First-principles data

Within MACE-MPA-0 (machine-learned potential), MgMnIrPt in F4̄3m, #216 (remark: not the ground state) is found to have a longitudinal speed of sound in a polycrystal of 4.208 km/s, a transverse speed of sound in a polycrystal of 1.898 km/s and an elastic Debye temperature of 259.4 K.